First-principles data

We ran MACE-MPA-0+D3(BJ) (machine-learned potential) on CdInSbS (R3m, no. 160) and found that its enthalpy of formation is -0.32 eV per atom.

When a sheet of CdClI (P21/m) (1 layer) is calculated with HISS, the computed energy gap is 4.37 eV.

We ran rVV10 on a neutral Sn-on-Se antisite defect (Sn_Se) in SnSSe (P63mc, no. 186) (vs. pure elements, 24 atoms/cell) (remark: doubtful: a label or description may not fit the structure that was computed) and found that its formation energy is 0.32 eV.

When a neutral P-on-Bi antisite defect (P_Bi) in Ga2PBi (I-42d, no. 122) (vs. pure elements, 32 atoms/cell) is calculated with r²SCAN+D3(BJ)-ATM+SOC (remark: doubtful: it includes the strain energy of another functional's geometry), the formation energy is -0.53 eV.